With SCAN+rVV10, we obtain for Sr2MgSe3 (Immm) a mean atomic volume of 27.1 A^3/atom. Calculations on NbW3Se5Te3 (P3m1) (under uniaxial strain of +1.5% in the [0001] direction) with rVV10 yield a mean atomic volume of 23.9 A^3/atom. With EAM (force field), we obtain for MoNi7 (Fm-3m) (under biaxial strain of -4.5% in the (001) plane) a mean atomic volume of 11.1 A^3/atom. With AM05, we obtain for LaAlF6 (Fm-3m) (under uniaxial strain of -2% in the [110] direction) a mean atomic volume of 17.9 A^3/atom.